Cd2MnSe3 in P63mc by r2SCAN (remark: not the ground state; without LO-TO splitting) => highest optical phonon frequency at Γ 234 cm⁻¹
cubic TiAl7 in Fm-3m by HSE06 => calculated E_gap 0.00 eV